β-Si3N4(0001) with 6.0 OH and 6.0 NH per nm², carrying the product of O-H* + Ru(EtCp)(NC4H4) → O-Ru(EtCp)* + pyrrole, H2 adsorbed, 1.50 nm² surface unit cell | r2SCAN+rVV10 (remark: the slab has a lower form) | change in the cell's dipole moment on adsorption (positive if its positive end points outward) 0.13 e Å | ZPE correction to E$_{ads}$ 0.15 eV | entropy change upon adsorption within the harmonic approximation, T = 250 °C, p = 1 bar -120 J/(mol K)